Calculated properties

Within hybrid DFT (HSE06), OsO2 (osmium dioxide) (Pa-3, cubic) is found to have a theoretical band gap Eg of 0.00 eV.
ordered GeS0.25Se0.25Te0.5 (R-3m, rhombohedral) (at 1.5 GPa) was studied in B3PW91, where its theoretical band gap Eg equals 0.70 eV.
Within hybrid DFT (HSE06), ordered VMoS0.5Se3.5 (P3m1, trigonal) (remark: doubtful) is found to have a theoretical band gap Eg of 0.31 eV.
Within RS-DDH, Sc2AlN3 (Pmmm, orthorhombic) is found to have a theoretical band gap Eg of 1.32 eV.